First-principles data

crystal  case  theory  remark  E_TS − E_IS without zero-point energy [eV]
out-diffusion of fluorine at the (100) face of rhodium  the most weakly bound atom of an adsorbed layer of 10.4 F atoms/nm² (6 per cell), with the others left on the surface, from its most stable site up to 2.15 Å deep to that on the surface  r²SCAN+rVV10 on rescaled rev-vdW-DF2 geometries  not checked against measurements; metastable, as a structure with another adatom moved lies lower; the saddle leads to a state with another adatom moved; not the effective barrier, as the route passes a lower minimum that would trap the atom  0.01
outward diffusion of P at the Si-terminated tetragonal WSi2(112) surface  1.2 P atoms/nm², from its most stable site up to 2.15 Å deep to that on the surface  RPBE on rescaled rev-vdW-DF2 geometries  not checked against measurements; a host atom moved far off its site; metastable, as a structure with a displaced host atom lies over 1 eV lower; the saddle leads to a state with a displaced host atom; not the effective barrier, as the route passes a lower minimum that would trap the atom  0.16
outward hopping of O atoms at the CoSi(100) surface with Co/Si termination  the most weakly bound atom of an adsorbed layer of 10.3 O atoms/nm² (8 per cell), with the others left on the surface, from its most stable site 2.15 to 4.3 Å deep to that up to 2.15 Å deep  r²SCAN+rVV10 on rescaled rev-vdW-DF2 geometries  not checked against measurements; the slab may have a lower magnetic state; not the effective barrier, as the route passes a lower minimum that would trap the atom  0.94
near-surface O out-diffusion in tetragonal MoSi₂(112) (Si-terminated)  the most weakly bound atom of an adsorbed layer of 9.7 O atoms/nm² (8 per cell), with the others left on the surface, from its most stable site 2.15 to 4.3 Å deep to that up to 2.15 Å deep  RPBE on rescaled rev-vdW-DF2 geometries  not checked against measurements; the layer reconstructs the surface, and other reconstructions may be lower; a lower minimum on the inner side makes the barrier from there higher; not the effective barrier, as the route passes a lower minimum that would trap the atom  0.52